RPBE-D3//r2SCAN+rVV10 run on CF3COOH on the fully Si–H terminated Si(111) surface, coverage 0.87 per nm², reacted: C2H2O2F3 (with H from the surface, on Si) (remark: not checked against measurements; other products may be lower) finished: reactive adsorption energy relative to the gas-phase molecule (negative = exothermic) = -1.07 eV
ωB97M-V//r2SCAN+rVV10 run on InMe3 adsorbed on dried amorphous SiO2, with strained, exposed Si and 1.4 free OH per nm², coverage 0.69 per nm², reacted: split into InC2H6 (on O) and CH3 (on Si), 1 In-C bond opened (remark: the same calculation in r2SCAN+rVV10 missed its lab check; one small patch, and a learned potential made the glass; the surface is metastable, as it has a lower form; other products may be lower) finished: reactive adsorption energy relative to the gas-phase molecule (negative = exothermic) = -3.07 eV